Simulation summary

Q: What does DFT-HSE06 give for a (001)-oriented VNbO4 surface (space group P2/c, No. 13) (10.0-Å-thick slab)?
A: The total magnetic moment per atom is 0.3 μ_B/atom.

Task: estimate the vdW-DF-C09 result for Ru2Ir2Co5Pt (space group C2/m, No. 12).
Answer: total magnetic moment per atom 0.6 μ_B/atom

Q: What does DFT-r2SCAN give for a (0001)-oriented Co2In3 surface (space group P-3m1, No. 164) (10.5-Å-thick slab)?
A: The total magnetic moment per atom is 0.5 μ_B/atom.

Q: What does DFT-PBEsol give for Fe9Se4S4 (space group I4/mmm, No. 139) (remark: doubtful)?
A: The total magnetic moment per atom is 0.5 μ_B/atom.

Task: estimate the rMS-RPBEl result for a (100)-oriented NdCo2B2 surface (space group I4/mmm, No. 139) (3.5-Å-thick slab).
Answer: total magnetic moment per atom 1.3 μ_B/atom

Q: What does r2SCAN+D3(BJ) give for CaMgV4O10 (space group Amm2, No. 38)?
A: The total magnetic moment per atom is 0.2 μ_B/atom.

Q: What does DFT (LDA) give for a (100)-oriented UPd2Ge2 surface (space group I4/mmm, No. 139) (6.1-Å-thick slab) (remark: not the ground state)?
A: The total magnetic moment per atom is 0.5 μ_B/atom.

Task: estimate the DFT-PBEsol result for Mn2Co2Ni5 (space group C2/m, No. 12).
Answer: total magnetic moment per atom 1.2 μ_B/atom

Task: estimate the DFT (LDA) result for a (010)-oriented MnNi5 surface (space group Cmmm, No. 65) (5.2-Å-thick slab).
Answer: total magnetic moment per atom 0.8 μ_B/atom

Q: What does LAK give for Ta3NbCo8Al4 (space group Pm-3m, No. 221)?
A: The total magnetic moment per atom is 0.5 μ_B/atom.

Q: What does DFT-PBEsol give for a (100)-oriented Fe3N2 surface (space group Pnma, No. 62) (11.4-Å-thick slab) (remark: doubtful)?
A: The total magnetic moment per atom is 0.7 μ_B/atom.

Q: What does DFT-PBEsol give for Re2Pd5Cu (space group I4/mmm, No. 139) (remark: doubtful)?
A: The total magnetic moment per atom is 0.2 μ_B/atom.

Task: estimate the SOGGA result for NpRh3 (space group R-3m, No. 166) (remark: doubtful: the cell isn't fully relaxed).
Answer: total magnetic moment per atom 0.0 μ_B/atom

Q: What does revTPSS give for Ti3Mo (space group Fm-3m, No. 225)?
A: The total magnetic moment per atom is 0.6 μ_B/atom.

Task: estimate the HSEsol result for RhCo3Ni2 (space group Pm, No. 6).
Answer: total magnetic moment per atom 1.4 μ_B/atom

Q: What does DFT (LDA) give for the (110) surface of Sc3Co2Pd (space group P4/mmm) (6.7 Å film)?
A: The total magnetic moment per atom is 0.0 μ_B/atom.

Task: estimate the DFT-HSE06 result for Fe2PdNi6 (space group C2/m, No. 12).
Answer: total magnetic moment per atom 1.3 μ_B/atom

Q: What does DFT-HSE06 give for a (100) film of Fe4Pd4Ni5 (about 9 Å thick (on the ordered crystal's own axes), with Co for the outermost Fe)?
A: The total magnetic moment per atom is 1.3 μ_B/atom.

Task: estimate the DFT-HSE06 result for a (001)-oriented RbTiSe2 surface (space group C2/c, No. 15) (11.0-Å-thick slab).
Answer: total magnetic moment per atom 0.2 μ_B/atom

Q: What does PBEsol+SOC give for the (110) surface of TiNb2V (space group F-43m) (4.5 Å film)?
A: The total magnetic moment per atom is 0.5 μ_B/atom.

Q: What does HSE12s give for a (11-20)-oriented MnCu3Al6 surface (space group P3m1, No. 156) (6.1-Å-thick slab)?
A: The total magnetic moment per atom is 0.4 μ_B/atom.

Task: estimate the WC result for Co10NiPtAl4 (space group Imm2, No. 44).
Answer: total magnetic moment per atom 0.8 μ_B/atom

Task: estimate the DFT-PBEsol result for a (010)-oriented MnSbS2Cl surface (space group Pnma, No. 62) (5.7-Å-thick slab) (remark: not the ground state).
Answer: total magnetic moment per atom 0.9 μ_B/atom

Task: estimate the DFT-HSE06 result for a (001) thin film of CoNi2Al2 (approximately 7 Å thick, indexed in the ordered unit cell, with Ag on the outermost Ni sites).
Answer: total magnetic moment per atom 0.1 μ_B/atom

Q: What does PBEsol+SOC give for CsRbNiCl5 (space group Imm2)?
A: The total magnetic moment per atom is 0.1 μ_B/atom.

Q: What does DFT-PBEsol give for a (100)-oriented Rb2NaMnF6 surface (space group I4/mmm, No. 139) (8.8-Å-thick slab)?
A: The total magnetic moment per atom is 0.4 μ_B/atom.

Q: What does optB88-vdW give for Cr2Ga2SeS5 (space group Cm)?
A: The total magnetic moment per atom is 0.6 μ_B/atom.

Q: What does DFT-HSE06 give for a (101)-oriented Mn5Fe2Ni3 surface (space group P4/mmm, No. 123) (11.2-Å-thick slab) (remark: doubtful: the cells may be in different spin or electronic states, so their differences needn't come from the stated change)?
A: The total magnetic moment per atom is 2.5 μ_B/atom.

Q: What does HSE12s give for a (101)-oriented Cs2VCl4Br2 surface (space group I4/mmm, No. 139) (11.9-Å-thick slab)?
A: The total magnetic moment per atom is 0.1 μ_B/atom.

Task: estimate the DFT-r2SCAN result for VCrPt6 (space group P4/mmm, No. 123).
Answer: total magnetic moment per atom 0.5 μ_B/atom

Task: estimate the vdW-DF-cx result for a (100)-oriented CoPt2 surface (space group I4/mmm, No. 139) (4.0-Å-thick slab).
Answer: total magnetic moment per atom 1.0 μ_B/atom

Q: What does DFT (LDA) give for a (001) film of Pt5Ni4 (about 8 Å thick ({210} on the underlying cubic axes), with Au for the outermost Ni)?
A: The total magnetic moment per atom is 0.2 μ_B/atom.